Computed values

α-GeTe (R3m) (carriers: holes) was studied in PBEsol, with HSE06's band energies, where its thermopower magnitude at a hole density of 10¹⁸ cm⁻³ from the same model equals 420 μV/K and its valence-band DOS mass m*<sub>DOS</sub> based on HSE06 band energies equals 0.92 m₀. Within PBEsol, with HSE06's band energies, 3R-boron nitride (carriers: holes) is found to have a thermopower magnitude at a hole density of 10¹⁸ cm⁻³ from the same model of 650 μV/K and a valence-band DOS mass m*<sub>DOS</sub> based on HSE06 band energies of 6.09 m₀.